Computed values

InSiS3 (C2/m) by MACE-MPA-0+D3(BJ) (machine-learned potential) → Voigt–Reuss–Hill shear modulus 17.92 GPa, isotropic Young's modulus in the Voigt–Reuss–Hill (VRH) scheme 46.53 GPa, highest Γ-point phonon frequency of the simulation cell 483.4 cm⁻¹, Poisson's ratio (Hill) 0.298